Calculated properties

Formula	Space group	Theory	D(E) averaged from about 0.2 eV below to about 0.2 eV above E_F [states/eV per atom]
PtNiGeSi	P2₁	DFT (r2SCAN)	0.395